Sn:HfO2, monoclinic P21/c, with Sn on 6.25% of cation sites and uncompensated V_O on 3.12% of O sites, no applied stress, one SQS realization with cell contents Hf30Sn2O62
functional: r²SCAN+rVV10
remark: not checked against measurements
energy relative to the polar orthorhombic Pca2_1 phase: -26.8 meV per formula unit

an isolated pair of neutral Ca and Xe atoms, lowest electronic state found, head-on collision, by centre-of-mass energy
functional: scalar-relativistic Hartree-Fock
remark: not checked against measurements
distance of closest approach at 1 eV: 2.919 Å
distance of closest approach at 3 eV: 2.422 Å
distance of closest approach at 10 eV: 1.985 Å
distance of closest approach at 30 eV: 1.607 Å
distance of closest approach at 100 eV: 1.206 Å
distance of closest approach at 300 eV: 0.890 Å